Computed values

At the optB88-vdW//rev-vdW-DF2 level, the reaction Ni(iPr-amd)2* → Ni(CH3CH(CH3)NC(CH2)NCH(CH3)CH3)(iPr-amd)* + H* on Ni/Si-terminated NiSi(111) precovered with 2.6 H per nm² (1.54 nm² cell, iPr-amd: N,N'-diisopropylacetamidinate) (remark: the same calculation in rev-vdW-DF2 missed its lab check on clean surfaces' barriers; the layer rearranges into a higher form than its reference, and a lower one may exist) shows an energy of the activated complex relative to the reactant in the gas phase of -2.05 eV. At the rev-vdW-DF2 level, subsurface Cl interstitial at the Si-terminated (112) surface of tetragonal MoSi2 (1.2 Cl/nm², most stable site at depth ≤ 2.15 Å) (remark: a host atom moved far off its site; metastable, as a structure with a displaced host atom lies over 1 eV lower) shows a smallest of the three chlorine vibration frequencies in the rigid-lattice approximation of 217 cm⁻¹, a ν_mid(Cl) (middle of 3 modes, fixed host) of 250 cm⁻¹ and a vibrational wavenumber of Cl in the frozen host (highest of its three modes) of 399 cm⁻¹. According to rev-vdW-DF2//r2SCAN+rVV10, the etch step (*O)3SiF + HF(g) → (*O)2SiF2 + *OH (HF breaking the Si-O back bond, with a neighbouring group of the surface as the proton's relay) on amorphous SiO2 surface with 1.4 free OH/nm² (cleavage of the 1.62 Å bond of the Si initially coordinated by F at 1.58 Å and O at 1.62, 1.64 and 1.66 Å, cell area 1.45 nm²) (remark: not checked against measurements; one patch of a glass that a learned potential made; one site of one small amorphous model; the surface is metastable, as it has a lower form) has an energy of adsorption before reaction (negative = favourable) of -0.39 eV and a product energy relative to the separated reactants of -0.99 eV. At the r2SCAN ΔSCF on r2SCAN+rVV10 geometries level, a surface Hf atom (bonded to 6 O and H, and to C of the adsorbate; 1.5 Å below the adsorbate-free surface's top heavy atom; one of 2 alike) beside intact adsorbed AlMe3 on (-111)-oriented monoclinic HfO2 after surface hydroxylation (2.3 × 10¹⁴ terminal and 2.3 × 10¹⁴ bridging OH groups/cm²) (surface concentration Γ = 0.76 nm⁻²) (remark: its lab check passed, but had no case like this; less sure for a transition metal in a compound) shows a Hf 4f7/2 CLS relative to the substrate component of 0.02 eV, an initial-state contribution to the Hf 4f7/2 core-level shift relative to the substrate peak of -0.02 eV and a final-state contribution to the Hf 4f7/2 core-level shift relative to the substrate peak of 0.04 eV.